Calculated properties

crystal  case  functional  remark  isotropic ¹¹⁹Sn hyperfine coupling a [MHz]  axial ¹¹⁹Sn hyperfine coupling b (A∥ = a + 2b) [MHz]
cassiterite (SnO2)  niobium substitutional on tin neighboring a zinc substitutional on tin, charge 0, spin 1/2, about Cs symmetry, nucleus: Sn with 6 O at 2.00 to 2.17 Å, 2.17 Å from the atom with the most spin  r²SCAN on HSE06 geometries  the isotropic part lacks core polarization  125  6.00